formula	symmetry	system	method	remark	result
Nb2Ti3C5(100)	C2/m, monoclinic	d_slab = 4.4 Å	HISS	-	density of states N(E) averaged over approximately EF ± 0.2 eV 0.323 states/eV per atom
MgB2	-	(10-11) film, about 11 Å thick, with Sc for the outermost Mg	LDA	-	density of states N(E) averaged over approximately EF ± 0.2 eV 0.253 states/eV per atom
VMnFeGa(110)	F-43m, cubic	d_slab = 4.0 Å	BEEF-vdW	doubtful	density of states N(E) averaged over approximately EF ± 0.2 eV 0.825 states/eV per atom; near-EF spin polarization -23.22 %; largest atomic spin magnetic moment 3.281 μB
TaAu	P4/mmm, tetragonal	-	r²SCAN	-	density of states N(E) averaged over approximately EF ± 0.2 eV 0.609 states/eV per atom; average electron speed at the Fermi level 6.723 10⁵ m/s
MgNiIn(010)	Pnma, orthorhombic	d_slab = 6.4 Å	HSE06	doubtful	density of states N(E) averaged over approximately EF ± 0.2 eV 0.519 states/eV per atom
Ti5Te4(110)	I4/m, tetragonal	d_slab = 21.4 Å	r2SCAN+SOC	-	density of states N(E) averaged over approximately EF ± 0.2 eV 0.732 states/eV per atom
SrIrIn2	Cmcm	(001) surface, 8.0 Å film	PBEsol	-	density of states N(E) averaged over approximately EF ± 0.2 eV 0.484 states/eV per atom
Pd5Au(100)	Cmmm, orthorhombic	d_slab = 7.8 Å	SG4	-	density of states N(E) averaged over approximately EF ± 0.2 eV 1.907 states/eV per atom